First-principles data

(110) cubic ZrN surface, slab thickness = 11.3 Å by LDA (VWN) (remark: doubtful: it includes the strain energy of another functional's geometry) => surface energy 3.1 J m-2
(110) double perovskite InAgCs$_{2}$F$_{6}$ surface, slab thickness = 12.7 Å by PBE+D3 (remark: doubtful: it includes the strain energy of another functional's geometry) => surface energy 0.5 J m-2
(11$\bar{2}$0) SnCdSeTe surface (R3m), slab thickness = 6.4 Å by PBEsol => surface energy 0.3 J m-2
(100) AlCuCo surface (I4mm), slab thickness = 4.3 Å by MACE-MPA-0 (machine-learned potential) => surface energy 1.9 J m-2